Simulation summary

r²SCAN gives Ni28Nb4Ta5 in C2/m, #12 a ρ_calc of 10.93 g/cm³, an E_compound − E_competing phases of 8 meV per atom, an E_coh of 5.59 eV per atom and a density of states at the Fermi level of 0.43 per eV per atom.